{"compound": "Sr6ScAl(BO3)6", "space_group": "R-3", "system": "B vacancy", "method": "HSE", "remark": "further charges may be stable", "double donor level (+2/+1) above E_v [eV]": 0.74, "double donor level (+2/+1) below E_c [eV]": 6.15, "transition level (+1/−1) above E_v [eV]": 2.29, "transition level (+1/−1) below E_c [eV]": 4.60, "transition level (−1/−3) above E_v [eV]": 3.34, "transition level (−1/−3) below E_c [eV]": 3.55}
{"compound": "Cd2MgO3", "space_group": "No. 36", "system": "(110) surface, MgCdO-terminated, with O beneath, from the bulk band edges", "method": "HSE", "CBM depth below vacuum [eV]": 4.29}
{"compound": "Ru2CaO6", "space_group": "No. 162", "system": "(10-11) surface, terminated by a half-occupied layer of Ca, with O beneath, from the bulk band edges", "method": "HSE", "ionization potential [eV]": 7.16}
{"compound": "La3Ba4F17", "space_group": "No. 1", "system": "La self-interstitial, in the growth environment that most promotes this defect", "method": "r²SCAN with HSE06 band edges", "defect formation energy of the +3 charge state for E_F at the valence band edge [eV]": -14.17, "defect formation energy of the +2 charge state for E_F at the valence band edge [eV]": -8.16}
{"compound": "CH10AlFN2O6P2", "space_group": "Cmcm", "system": "S on N's site, in equilibrium with the phases into which the crystal would decompose", "method": "r²SCAN+rVV10 with HSE06 band edges", "formation energy with the Fermi level at midgap [eV]": 2.31}
{"compound": "cubic boron arsenide", "system": "Be on the B site", "method": "HSE", "remark": "shallow levels aren't counted", "lowest-energy charge state throughout the bandgap [e]": -1}
{"compound": "RuSi4P4", "space_group": "No. 1", "system": "S on the P site, site at 0.16 0.02 0.32, multiplicity 1, Wyckoff letter a", "method": "r²SCAN with HSE06 band edges", "remark": "further charges may be stable", "no-phonon line energy for hole trapping by the defect in charge state -1 [eV]": 1.83, "relaxation energy for hole capture in charge state -1 [eV]": 0.33, "avg. phonon energy (h⁺ capture at q = -1) [meV]": 41, "lower-bound Huang-Rhys factor for capture of a hole by the defect with charge -1": 8.0, "classical barrier for nonradiative hole capture in charge state -1 [eV]": 1.72, "E_em (radiative h⁺ capture, initial charge -1) [eV]": 1.50}
{"compound": "Ti2NiO5", "space_group": "No. 63", "system": "(001) surface, NiO-terminated, with O beneath, from the bulk band edges", "method": "HSE", "CBM depth below vacuum [eV]": 2.55}
{"compound": "ZrS3", "space_group": "Cmcm", "system": "Zr vacancy", "method": "r²SCAN+rVV10 with HSE06 band edges", "number of unpaired spins in charge state 0": 0.00, "number of unpaired spins in charge state -1": 1, "number of unpaired spins in charge state -2": 0.00}
{"compound": "Ba2BiZrO6", "space_group": "P-1", "system": "(021) surface, ending in O over O and O", "method": "r²SCAN", "mean in-plane tensile surface stress [N/m]": 1.4}
{"compound": "antifluorite beryllium carbide", "system": "Cu on the Be site, in the growth environment that most promotes this defect", "method": "r²SCAN with HSE06 band edges", "formation energy with the Fermi level at midgap [eV]": 2.32}
{"compound": "bridgmanite (magnesium metasilicate)", "system": "Mn on the Mg site", "method": "r²SCAN with HSE06 band edges", "triple donor level (+3/+2) above E_v [eV]": 0.20, "triple donor level (+3/+2) below E_c [eV]": 7.74, "double donor level (+2/+1) above E_v [eV]": 1.75, "double donor level (+2/+1) below E_c [eV]": 6.18, "donor level (+1/0) above E_v [eV]": 2.77, "donor level (+1/0) below E_c [eV]": 5.17}
{"compound": "AgMgY", "space_group": "No. 189", "system": "(11-21) surface, MgAg-terminated, with Y beneath and, on the other side, terminated by 2 Ag, with 2 Y beneath", "method": "r²SCAN", "mean E_surf [J m⁻²]": 1.03, "mean direction-averaged surface stress (tensile positive) [N/m]": 0.3}
{"compound": "AlGaN2", "space_group": "No. 156", "system": "(10-10) surface, GaN-terminated, with AlN beneath, from the bulk band edges", "method": "r²SCAN", "ionization potential [eV]": 6.06}
{"compound": "MnCoP", "space_group": "Pnma", "system": "(210) surface, ending in P over Mn", "method": "r²SCAN", "displacement of surface phosphorus atoms away from the middle of the slab [angstrom]": 0.07}
{"compound": "Ni4La3P4O2", "space_group": "No. 139", "system": "(1013) surface, Ni2P2O-terminated, with La beneath", "method": "r²SCAN", "WF [eV]": 3.96}